Calculated properties

rubidium dibromoiodide [#12] | r2SCAN+rVV10 (remark: without LO-TO splitting) | highest Γ-point phonon frequency 168 1/cm